Computed values

GGA-PBEsol predicts that a single Mg adatom on Rh(100) (remark: the same calculation in r2SCAN+rVV10 missed its lab check on barriers) has a lowest-barrier direction's hop activation energy of 0.524 eV. r2SCAN+rVV10 gives one Pt ad-atom on Pt(111) covered by 1.0 ML of pseudomorphic Cu (remark: not checked against measurements; the program warned about an electronic state; the added element's arrangement is assumed) a lowest-barrier direction's hop activation energy of 0.134 eV and an energy barrier for the exchange mechanism with a surface atom of 0.259 eV. rev-vdW-DF2 predicts that an isolated Y atom on Ru(0001) precovered with 1 ML of fcc-site H (remark: the same calculation in r2SCAN+rVV10 missed its lab check on barriers; the adatom is metastable, as it's lower once it enters or rearranges the surface) has a lowest-barrier direction's hop activation energy of 0.514 eV. HSE06//r2SCAN+rVV10 gives an isolated Co adatom on monolayer WSe2 under 3% biaxial tensile strain (remark: the same calculation in r2SCAN+rVV10 missed its lab check on barriers; the adatom is metastable, as it's lower once it enters or rearranges the surface; assumes that the spin changes freely along the path) a lowest-barrier direction's hop activation energy of 0.216 eV. r2SCAN+rVV10 predicts that a single N adatom on monolayer MoSe2 (remark: this method missed its lab check on barriers; the adatom is metastable, as it's lower once it enters or rearranges the surface; it may sink or react before it hops) has a lowest-barrier direction's hop activation energy of 1.587 eV. r2SCAN+rVV10 gives a single Ru adatom on Ag(111) under 3% of biaxial compression (remark: not checked against measurements) a lowest-barrier direction's hop activation energy of 0.018 eV. GGA-PBEsol predicts that a single Cr_ad on Si(111) with all top-layer Si atoms singly F-terminated (remark: the same calculation in r2SCAN+rVV10 missed its lab check on barriers; an idealized termination) has a lowest-barrier direction's hop activation energy of 0.103 eV. RPBE gives a lone Pt atom adsorbed on Mo(110) with both in-plane lattice constants expanded by 1.5% (remark: not checked against measurements) a lowest-barrier direction's hop activation energy of 0.489 eV.